Task: estimate the r2SCAN result for gupeiite (Fe3Si) (pressurized to 10 GPa).
Answer: calculated band gap 0.0 eV
In the lab, Fe3Si (Fm-3m) at ambient pressure shows a band gap of 0 eV (metallic, no gap).

Task: estimate the PBE result for TiV2NbO8 (titanium vanadium niobium oxide) (Cmm2, #35).
Answer: longest distance from Ti to its first shell of neighbours 2.052 Å